Computed values

Calculations on a 2D sheet of KPb2C2O6F (space group P6_3/mmc) (layer count 2) with r²SCAN+rVV10 yield an electron affinity (EA) of 1.94 eV. Calculations on MgSO4(110) (space group I4_1/amd) (thickness t = 7.0 Å) with GGA-PBEsol yield an electron affinity (EA) of 2.80 eV. Calculations on BaCuBi(110) (space group I4_1md) (thickness t = 10.0 Å) with WC yield an electron affinity (EA) of 2.77 eV. Calculations on a 2D sheet of PbO (space group Pnma) (1L) with HSE yield an electron affinity (EA) of 1.97 eV. With GGA-PBEsol, we obtain for BaSn2Te3(10-10) (space group P-3m1) (thickness t = 15.9 Å) an electron affinity (EA) of 3.87 eV. With HISS, we obtain for a 2D sheet of CoSeBr (space group C2/m) (layer count 3) an electron affinity (EA) of 4.36 eV. With GGA-PBEsol, we obtain for RbAuSeS2(100) (space group C2/c) (thickness t = 9.1 Å) (remark: doubtful: the cells may differ in a second way, such as a distortion that only some of them made, so their differences needn't come from the stated change) an electron affinity (EA) of 3.40 eV. Calculations on Cd3Hg2SeTe4(100) (space group Imm2) (thickness t = 9.1 Å) with vdW-DF3-opt2 yield an electron affinity (EA) of 4.46 eV. With HSE06+D3, we obtain for a sheet of Na2HfI6 (space group R-3) (3 layers) an electron affinity (EA) of 3.79 eV. Calculations on a neutral F vacancy in a sheet of CuF3 (32-atom cell) with HISS (remark: doubtful) yield an electron affinity (EA) of 9.66 eV. With GGA-PBEsol, we obtain for NaIrS2(10-10) (space group P-3m1) (thickness t = 12.6 Å) an electron affinity (EA) of 4.21 eV. Calculations on the (001) surface of Al2V2O7 (space group C2/c) (9.7 Å film) with HISS yield an electron affinity (EA) of 4.54 eV. With HLE17, we obtain for NaF3(11-20) (space group R-3m) (thickness t = 7.4 Å) an electron affinity (EA) of 7.81 eV. With PBEsol+D3, we obtain for K2MgH4(001) (space group I4/mmm) (thickness t = 20.1 Å) an electron affinity (EA) of 0.70 eV. With r²SCAN, we obtain for a 2D sheet of ZrS2Br2 an electron affinity (EA) of 4.56 eV. Calculations on double perovskite Ca2FeOsO6(010) (space group P2_1/c) (thickness t = 5.5 Å) with HSE (remark: doubtful) yield an electron affinity (EA) of 3.66 eV.